First-principles data

crystal	case	theory	remark	result
bare Ge(100) showing the p(2×2) buckled-dimer structure	reaction SiH3(NiPr2) → SiH3* + NiPr2* (dissociative adsorption), 1.28 nm² supercell	transition-state theory on rev-vdW-DF2//r2SCAN+rVV10	r2SCAN+rVV10 missed its lab check on barriers	log10 of the surface reaction rate constant in s⁻¹, starting from the adsorbed state, at 100 °C 1.8; log10 of the surface reaction rate constant in s⁻¹, starting from the adsorbed state, at 200 °C 4.0; log10 of the surface reaction rate constant in s⁻¹, starting from the adsorbed state, at 300 °C 5.5; log10 of the surface reaction rate constant in s⁻¹, starting from the adsorbed state, at 400 °C 6.5
Si(111), with one OH on each top Si atom	reaction O-H* + HfCl4 → O-HfCl3* + HCl (first ligand exchange), 1.15 nm² supercell	transition-state theory on r2SCAN+rVV10	this method missed its lab check on barriers	log10 of the surface reaction rate constant in s⁻¹, starting from the adsorbed state, at 100 °C 8.5; log10 of the surface reaction rate constant in s⁻¹, starting from the adsorbed state, at 200 °C 9.3; log10 of the surface reaction rate constant in s⁻¹, starting from the adsorbed state, at 300 °C 9.8; log10 of the surface reaction rate constant in s⁻¹, starting from the adsorbed state, at 400 °C 10.1
AlN(10-10), otherwise clean	reaction B(C2H5)3(g) + NH2* → NH(B(C2H5)2)* + C2H6(g) (exchange with a surface group; the two bonds swap partners) at a surface Al atom, an adjacent N capped with H, A_cell = 1.23 nm²	transition-state theory on r2SCAN+rVV10	not checked against measurements	base-10 logarithm of the forward reaction rate constant (s⁻¹) from the adsorbed complex at 1100 °C 7.2; base-10 logarithm of the forward reaction rate constant (s⁻¹) from the adsorbed complex at 1350 °C 8.3; base-10 logarithm of the forward reaction rate constant (s⁻¹) from the adsorbed complex at 1600 °C 9.0
clean Si0.75Ge0.25(001)-(2×1) surface of a layer commensurate with the silicon lattice (−1.0% in-plane strain)	reaction Ga (adatom) + Si (top layer) → Ga (top layer) + Si (adatom) (an adatom's exchange into the top layer), 2.36 nm² supercell	transition-state theory on HSE06-D3(BJ)//r2SCAN+rVV10	not checked against measurements; a bare dimer is flat rather than buckled in some state; one random arrangement of the alloy	log10 of the rate coefficient for crossing the barrier, in s⁻¹, at 400 °C 2.2; log10 of the rate coefficient for crossing the barrier, in s⁻¹, at 600 °C 4.6; log10 of the rate coefficient for crossing the barrier, in s⁻¹, at 800 °C 6.1; log10 of the rate coefficient for crossing the barrier, in s⁻¹, at 1000 °C 7.2